Simulation summary

formula	system	theory	remark	distance from the attacked Si to the leaving C [Å]	distance from the attacked Si to the molecule's Br [Å]	distance from the molecule's Br to the transferred H [Å]	distance from the leaving C to the transferred H [Å]
hydrogenated amorphous SiC with 42 atomic percent hydrogen (simulated as Si40C44H60)	reaction Si-CH3 + HBr → Si-Br + CH4 of one molecule with one Si-CH3 bond, at one 1.89 Å bond picked as typical, with the attacked Si bonded to 3 C and 1 Si, and the leaving C to 3 H and 1 Si at angles of 107°, 107° and 119° to the bond, at the transition state	r2SCAN+rVV10	the glass is a bond-switching model; the highest of 2 saddles	2.43	3.38	2.47	1.12